{"formula": "Cs2Sr2PBi", "sg": "P4mm", "case": "+3% biaxial strain in the (100) plane, other dimensions held", "xc": "r2SCAN meta-GGA", "E_strain [meV per atom]": 9.648, "average in-plane stress (σ_xx + σ_yy)/2 (tensile > 0) [GPa]": 1.066}
{"formula": "K3In2Br5", "sg": "I4/mmm", "case": "+3.38% shear strain between [110] and [001]", "xc": "BLYP", "E_strain [meV per atom]": 0.744, "τ [GPa]": 0.181}
{"formula": "TiSi3C4", "sg": "Amm2", "case": "+1% biaxial strain in the (001) plane", "xc": "mBEEF", "E_strain [meV per atom]": 2.336, "average in-plane stress (σ_xx + σ_yy)/2 (tensile > 0) [GPa]": 3.528}
{"formula": "L12 Mn3Ge", "sg": "Pm-3m", "case": "+2% biaxial strain in the (001) plane, other dimensions held", "xc": "PET-OMat-S (machine-learned potential)", "E_strain [meV per atom]": 11.92, "average in-plane stress (σ_xx + σ_yy)/2 (tensile > 0) [GPa]": 7.859}
{"formula": "ordered Hf0.5Zr0.5S2", "sg": "C2/m", "case": "-3% uniaxial strain along [010]", "xc": "DFT-LDA", "E_strain [meV per atom]": 9.056, "uniaxial stress (tension positive) [GPa]": -4.599}
{"formula": "Zn3TeS2", "sg": "I212121", "case": "+3% biaxial strain in the (001) plane, other dimensions held", "xc": "Stillinger-Weber (force field)", "E_strain [meV per atom]": 24.03, "average in-plane stress (σ_xx + σ_yy)/2 (tensile > 0) [GPa]": 5.170}
{"formula": "LiCa2PSe", "sg": "P4/mmm", "case": "-3% biaxial strain in the (001) plane", "xc": "PET-OMat-S (machine-learned potential)", "E_strain [meV per atom]": 19.42, "average in-plane stress (σ_xx + σ_yy)/2 (tensile > 0) [GPa]": -4.179}
{"formula": "Sr2SnI6", "sg": "C2/m", "case": "+3% biaxial strain in the (001) plane", "xc": "rVV10", "E_strain [meV per atom]": 5.962, "average in-plane stress (σ_xx + σ_yy)/2 (tensile > 0) [GPa]": 0.679}
{"formula": "NH4At", "sg": "Imm2", "case": "+2% biaxial strain in the (001) plane", "xc": "r2SCAN meta-GGA", "E_strain [meV per atom]": 0.794, "average in-plane stress (σ_xx + σ_yy)/2 (tensile > 0) [GPa]": 0.352}
{"formula": "8H-SiC", "sg": "P63mc", "case": "+1.5% uniaxial strain along [1-100]", "xc": "DFT-LDA", "E_strain [meV per atom]": 3.009, "uniaxial stress (tension positive) [GPa]": 7.035}
{"formula": "alpha-magnesium dichloride", "sg": "R-3m", "case": "+1.8% shear strain between [1-100] and [11-20]", "xc": "r2SCAN+D3(BJ)", "E_strain [meV per atom]": 0.648, "τ [GPa]": 0.522}
{"formula": "GeSi5", "sg": "I-4m2", "case": "-3% uniaxial strain along [110], other dimensions held", "xc": "Tersoff (force field)", "E_strain [meV per atom]": 8.412, "uniaxial stress (tension positive) [GPa]": -4.444}
{"formula": "AgHS", "sg": "Aem2", "case": "-0.75% biaxial strain in the (100) plane", "xc": "r2SCAN+D3(BJ)", "remark": "doubtful: it relaxed to a cell whose proportions differ from the given one's by over 8%", "E_strain [meV per atom]": 0.054, "average in-plane stress (σ_xx + σ_yy)/2 (tensile > 0) [GPa]": -0.063}
{"formula": "CaAg3Ga2", "sg": "Cmmm", "case": "+2% biaxial strain in the (001) plane", "xc": "rev-vdW-DF2", "remark": "doubtful", "E_strain [meV per atom]": 5.868}
{"formula": "NaZn2GaO4", "sg": "I-42m", "case": "-1% biaxial strain in the (110) plane", "xc": "CHGNet 0.3.0 (machine-learned potential)", "E_strain [meV per atom]": 0.985, "average in-plane stress (σ_xx + σ_yy)/2 (tensile > 0) [GPa]": -1.217}
{"formula": "MoN2", "sg": "P63/mmc", "case": "+2.4% uniaxial strain along [1-100]", "xc": "DFT (PBEsol)", "E_strain [meV per atom]": 7.190, "uniaxial stress (tension positive) [GPa]": 10.69}